Computed values

Th3GeO4 (P4/mmm)
functional: PBEsol
E_form: -3.11 eV per atom

zirconium titanium copper oxide Zr2Ti2Cu2O (I4/mmm)
functional: r2SCAN
computed band gap: 0.00 eV

film of KCl(100) (Fm-3m) on GdVO4(110) (I4_1/amd)
functional: r2SCAN+rVV10 with HSE06 band edges
remark: 4f levels left out
hole barrier from KCl into GdVO4: 0.230 eV
electron barrier from GdVO4 into KCl: 2.36 eV

film of CaZrO3(100) (Pnma) on Sc2Se3(001) (Fddd)
functional: r2SCAN+rVV10 with HSE06 band edges
hole barrier from CaZrO3 into Sc2Se3: -2.37 eV
electron barrier from Sc2Se3 into CaZrO3: 2.01 eV

vertical TiNBr/HfSeS heterostructure of monolayers
functional: r2SCAN+rVV10 with HSE06 band edges
remark: this method failed a lab check: barrier for holes
hole barrier from HfSeS into TiNBr: 0.806 eV

titanium rhodium arsenide TiRhAs (Pnma)
functional: r2SCAN
rigidity modulus: 82 GPa
Young modulus: 216 GPa

IrPt–amorphous HfO2 interface
functional: r2SCAN with HSE06 band edges
remark: a learned potential made the glass; doubtful
p-SBH: 2.78 eV

ZnS (zinc monosulfide) (P4_2/mnm)
functional: r2SCAN
K0: 71 GPa
expt.: ZnS (sphalerite, F-43m): bulk modulus = 77.1 GPa (298 K, adiabatic, from single-crystal constants)

KI(100) (Fm-3m) grown on ZnO(10-10) (P6_3mc)
functional: r2SCAN+rVV10
work of separation: 0.808 J m-2
shortest distance across the interface: 2.56 angstrom
interfacial dipole: -1.37 eV

W deposited on Si(111)
functional: r2SCAN
interfacial energy γ: 1.35 J m-2

La2BiO2(101) (I4/mmm) grown on CaAl4O7(110) (C2/c)
functional: r2SCAN+rVV10
remark: this method failed a lab check: work of separation
work of separation: 1.43 J m-2

film of KCl(100) (Fm-3m) on CaMg2Sb2(10-11) (P-3m1)
functional: r2SCAN+rVV10 with HSE06 band edges
hole barrier from KCl into CaMg2Sb2: -4.83 eV
electron barrier from CaMg2Sb2 into KCl: 0.587 eV

P63mc ZnO(10-10) on C2/c NdNbO4(110)
functional: r2SCAN+rVV10 with HSE06 band edges
remark: 4f levels left out
hole barrier from ZnO into NdNbO4: 0.627 eV
electron barrier from NdNbO4 into ZnO: -2.04 eV

SrSn2As2(0001) (R-3m) grown on MgO(100) (Fm-3m)
functional: r2SCAN+rVV10
remark: this method failed a lab check: work of separation
work of separation: 0.317 J m-2

Fm-3m SrS(100) on I-42d AgGaS2(101)
functional: r2SCAN+rVV10 with HSE06 band edges
hole barrier from SrS into AgGaS2: -0.276 eV
electron barrier from AgGaS2 into SrS: 0.869 eV

I-42d ZnGeAs2(110) on R-3m NaInS2(10-14)
functional: r2SCAN+rVV10 with HSE06 band edges
hole barrier from ZnGeAs2 into NaInS2: 2.14 eV
electron barrier from NaInS2 into ZnGeAs2: 0.360 eV

NbAu2(10-10) (P6/mmm) grown on MgO2H2(0001) (P-3m1)
functional: r2SCAN+rVV10
remark: this method failed a lab check: work of separation
work of separation: 1.87 J m-2

Fm-3m TbAs(100) on Fm-3m CaS(100), fit 2
functional: r2SCAN+rVV10
shortest distance across the interface: 2.99 angstrom
interfacial dipole: 0.447 eV

ScPt(110) (Pm-3m) grown on HgF2(110) (Fm-3m)
functional: r2SCAN+rVV10
remark: this method failed a lab check: work of separation
work of separation: 4.98 J m-2

film of AlP(110) (F-43m) on BaSnF6(11-20) (R-3)
functional: r2SCAN+rVV10 with HSE06 band edges
hole barrier from AlP into BaSnF6: 5.92 eV
electron barrier from BaSnF6 into AlP: 0.431 eV

GaAsSb (93.75% Sb)/InAlAs (56.25% In) grown on In0.5Ga0.5As(001)
functional: HSE06 with spin–orbit coupling
electron barrier from GaAs0.0625Sb0.9375 into In0.5625Al0.4375As: -0.422 eV
hole barrier from GaAs0.0625Sb0.9375 into In0.5625Al0.4375As: 1.05 eV
computed Eg(GaAs0.0625Sb0.9375): 0.672 eV
computed Eg(In0.5625Al0.4375As): 1.30 eV

Li2O(111) (Fm-3m) grown on GaN(0001)B (P6_3mc), coincidence cell 2
functional: r2SCAN+rVV10
work of separation: 1.86 J m-2
shortest distance across the interface: 1.81 angstrom
interfacial dipole: -1.22 eV

Rh(100) (Fm-3m) grown on TaIr3(100) (Pm-3m), coincidence cell 2
functional: r2SCAN+rVV10
work of separation: 7.36 J m-2
shortest distance across the interface: 2.71 angstrom
interfacial contact potential: 0.0755 eV

V3Ta–amorphous Al2O3 interface
functional: r2SCAN
remark: a learned potential made the glass; this method failed a lab check: effective work function on HfO₂
EWF: 3.79 eV